Simulation summary

## bare Co(0001) surface, ordered monolayer of the thiol C12H23F3S (R-SH → RS* + ½ H2, R = 12,12,12-trifluorododecyl), molecular coverage 3.81 nm⁻², 1 per periodic cell
rev-vdW-DF2 results
remark: not checked against measurements; uncertain by about 0.2 μB
change in spin moment of the ferromagnetic slab upon adsorption: -0.6 μB per molecule